Simulation summary

Calculations on Al₂Ti₃Zn₂ [Cmmm] with r²SCAN yield a DOS(EF) of 0.52 per eV per atom.
Calculations on Cl₅InPu [P1] with r²SCAN+U yield a calculated smallest direct gap of 1.63 eV and a bandgap calculated with spin–orbit coupling (SOC) of 1.41 eV.
With r²SCAN, we obtain for Ca₃YZn₄ [P4/mmm] an Y 4d orbital occupancy per atom of 2.7, an EF-referenced center of mass of the occupied Y 4d partial DOS of -1.69 eV, a Zn 3d orbital occupancy per atom of 10 and an EF-referenced center of mass of the occupied Zn 3d partial DOS of -7.19 eV.
Calculations on CsTl2In3F12 [R-3m] with r²SCAN yield an average atomic basin volume of cesium from Bader analysis of 32.8 Å³, an average atomic basin volume of thallium from Bader analysis of 38.4 Å³, an average atomic basin volume of indium from Bader analysis of 11.2 Å³ and an average atomic basin volume of fluorine from Bader analysis of 17.1 Å³.
With r²SCAN+U, we obtain for BaCl₄Pu [C2/c] a first-neighbor distance r(Pu–Cl) of 2.95 Å and a first-neighbor distance r(Ba–Cl) of 3.16 Å.
Calculations on Sr2Rh2Zn3 [C2/m] with r²SCAN yield a ρλ along the worst axis of 28.1 ×10⁻¹⁶ Ω m².
With r²SCAN+U+rVV10 shifted to the HSE06 gap, we obtain for MnGe2I6 [P-31m] an index of refraction at 589 nm for light polarized perpendicular to the c-axis of 2.90 and a RI at 589 nm (along c) of 2.71.
Calculations on AsCu₂F₆ [C2/c] with r²SCAN+rVV10 yield a formation energy of -1.81 eV/atom.
With r²SCAN+rVV10, we obtain for HgO₈PuTe₂ [C2/m] a magnetic moment per atom of 0.00 Bohr magnetons per atom.
Calculations on K₂PdSe₂ [Immm] with r²SCAN+rVV10 yield a ΔE_hull of 0.0 meV per atom, a cohesive energy per atom of 3.39 eV/atom and a ρ of 4.30 g/cc.
Calculations on Ga₂K₂Sn [I4/mmm] with r²SCAN yield a CIE 1976 lightness of 75, an a* coordinate in CIELAB color space of 6, a b* of -5 and a CIELAB chroma C* of 7.
With r²SCAN+U+rVV10 shifted to the HSE06 gap, we obtain for Cl₂CrI [C2/m] an optical absorption edge at 1 μm⁻¹ (direct transitions only) of 2.90 eV, a calculated absorption onset energy minus bandgap of 0.14 eV, an optical absorption edge at 10 μm⁻¹ (direct transitions only) of 3.24 eV, an absorption coefficient at 589 nm from direct transitions of 0.00 per μm and an ideal solar cell efficiency for a 0.5 μm thick absorber with direct absorption only of 5.8 %.
Calculations on Sb₂Si₂TaTi [P4mm] with r²SCAN yield a PDOS(EF) of titanium 3d orbitals per eV per atom of Ti of 0.70, a PDOS(EF) of tantalum 5d orbitals per eV per atom of Ta of 0.49, a PDOS(EF) of silicon 3p orbitals per eV per atom of Si of 0.079, a PDOS(EF) of antimony 5s orbitals per eV per atom of Sb of 0.008 and a PDOS(EF) of antimony 5p orbitals per eV per atom of Sb of 0.13.
With r²SCAN+rVV10, we obtain for silver(I) carbonate (Ag₂CO₃) [C2/c] an average atomic basin volume of silver from Bader analysis of 17.4 Å³, an average atomic basin volume of carbon from Bader analysis of 3.0 Å³ and an average atomic basin volume of oxygen from Bader analysis of 12.0 Å³.
Calculations on As₂AuSn₄ [P-1] with r²SCAN+rVV10 yield an As 4s orbital occupancy per atom of 1.7, an EF-referenced center of mass of the occupied As 4s partial DOS of -10.98 eV, an As 4p orbital occupancy per atom of 3.5 and an EF-referenced center of mass of the occupied As 4p partial DOS of -3.46 eV.
Calculations on Na2Gd2MgSi4O12F2 [P21/c] with r²SCAN yield a Gd 5d orbital occupancy per atom of 1.1, a DOS-weighted average of E − E_VBM over occupied Gd 5d states of -2.87 eV, a Gd 4f orbital occupancy per atom of 7.1, a DOS-weighted average of E − E_VBM over occupied Gd 4f states of -1.91 eV, a Si 3p orbital occupancy per atom of 0.9 and a DOS-weighted average of E − E_VBM over occupied Si 3p states of -4.11 eV.
Calculations on C₂₆H₃₆N₄O₈Zn [P-1] with r²SCAN+rVV10 shifted to the HSE06 gap yield a n(0) of 1.69, an ion-clamped dielectric constant of 2.87, a n(589 nm) of 1.72, a long-wavelength birefringence of 0.195, a birefringence (λ = 589 nm) of 0.218 and an Abbe no. of 30.
Calculations on F₄MgTl₂ [I4/mmm] with r²SCAN yield an n-type DOS effective mass of 1.2 m0, a conduction-band effective DOS at 300 K of 3.4e+19 cm^-3, a CB1–CB2 separation of 0.49 eV, a mh of 1.3 m0, a m*_DOS,h of 4.9 m0 and a 300 K effective density of valence-band states NV of 2.8e+20 cm^-3.
Calculations on AuCrO2 [R-3m] with HSE yield a calculated smallest direct gap of 2.79 eV and a bandgap calculated with spin–orbit coupling (SOC) of 2.13 eV.
With r²SCAN, we obtain for Ni₃Sc₂Zn₄ [Fmmm] a nearest-neighbour spacing d(Ni–Ni) of 2.43 Å, a first-neighbor distance r(Ni–Zn) of 2.49 Å and a first-neighbor distance r(Sc–Ni) of 2.83 Å.
With r²SCAN, we obtain for AlNTi₂ MAX phase an ε2^inter(3 eV) of 14 and an ε2^inter(5 eV) of 15.
Calculations on β-calcium nitride with r²SCAN+SOC yield a valence-band spin splitting of 0.00 meV, an α (VB spin splitting) of 0.00 eV Å, a spin-orbit-induced spin splitting in the conduction band of 0.00 meV and a spin-splitting coefficient α for conduction electrons of 0.00 eV Å.
With r²SCAN+U shifted to the HSE06 gap, we obtain for BaNiO₈P₂ [P-3] an index of refraction at 589 nm for light polarized perpendicular to the c-axis of 2.46 and a RI at 589 nm (along c) of 2.57.
With r²SCAN, we obtain for Cs4Rb2AuO [Cm] an average net Bader charge per Cs atom of 0.61 e, an average net Bader charge per Rb atom of 0.12 e, an average net Bader charge per Au atom of -1.08 e and an average net Bader charge per O atom of -1.47 e.
With r²SCAN, we obtain for Zr2CrCo3 [R-3m] a Curie temperature of 528 K, a mean-field ordering temperature of 757 K, a Weiss temperature θW of 751 K and a magnon bandwidth W of 513 meV.
With r²SCAN, we obtain for GaLa₅Rh₂ [I4/mcm] an average atomic basin volume of lanthanum from Bader analysis of 26.2 Å³, an average atomic basin volume of rhodium from Bader analysis of 28.1 Å³ and an average atomic basin volume of gallium from Bader analysis of 35.5 Å³.
Calculations on CrF₁₁NaZr₂ [C2/m] with r²SCAN+U yield an atomic volume of 14.6 A^3/atom.
Calculations on AuGa₂Pd₃ [Ibam] with r²SCAN yield a small-sphere absorption in water over the 400–700 nm range of 17 μm²/μm³ and a small-sphere absorption in water over the 700–1350 nm range of 5.6 μm²/μm³.
Calculations on CuFeAlS4 [P4122] with r²SCAN yield a shear modulus G of 47.5 GPa, a Young's modulus of 122 GPa, a ν of 0.29, a ρ of 3.93 g/cc, a B of 95.9 GPa and a universal anisotropy index (5G_V/GR + KV/KR − 6) of 0.18.
Calculations on Ra2CaCu2HgO6 [P4/mmm] with r²SCAN shifted to the HSE06 gap yield a calculated absorption onset energy minus bandgap of 0.92 eV, an optical absorption edge at 10 μm⁻¹ (direct transitions only) of 2.60 eV, an absorption coefficient at 589 nm from direct transitions of 0.00 per μm and an ideal solar cell efficiency for a 0.5 μm thick absorber with direct absorption only of 6.7 %.
With r²SCAN+rVV10, we obtain for Si₂Te₂Y₅ [Cmce] a total spin magnetic moment with spin-orbit coupling of 1.80 μB per formula unit.
Calculations on ZrNiGe2 [P4/nmm] with r²SCAN yield a ρλ along the worst axis of 18.9 ×10⁻¹⁶ Ω m² and a transport spin polarization of 17 %.